First-principles data

r²SCAN with HSE06 band edges gives V_N in Li₄Ca₂MgSi₂N₆ (C2/m) (Wyckoff position 8j (0.18, 0.14, 0.25)) (remark: further charges may be stable) a zero phonon line (electron capture at charge +2) of 3.59 eV, a relaxation energy (electron capture at charge +2) of 0.96 eV, a mean phonon energy (electron capture at charge +2) of 64 meV, a lower bound on the Huang Rhys factor (electron capture at charge +2) of 15.0, a classical barrier to nonradiative capture (electron capture at charge +2) of 1.79 eV and an emission peak if radiative (electron capture at charge +2) of 2.63 eV. r²SCAN+U gives a random alloy of LaV0.5Sc0.5O3 (Pnma) a mixing energy of 7.1 meV/atom, an interaction parameter of 0.143 eV per shared site, a net spin moment of 0.00 μB/atom, a density of 6.12 g/cm³ and a volume above Vegard's law of 0.2 %. HSE06 gives P_Si in Ag₂ZnSiS₄ (Pmn2₁) a transition level above valence band (+1/-1) of 1.83 eV and a transition level below conduction band (+1/-1) of 0.71 eV. r²SCAN with HSE06 band edges predicts that V_O in BaPd(PO₄)₂ (C2/m) (site multiplicity 4, Wyckoff letter i, coordinates 0.32, 0, 0.88) (remark: further charges may be stable) has a transition level above valence band (+2/+1) of 1.01 eV, a transition level below conduction band (+2/+1) of 1.60 eV, a transition level above valence band (+1/0) of 2.18 eV and a transition level below conduction band (+1/0) of 0.43 eV.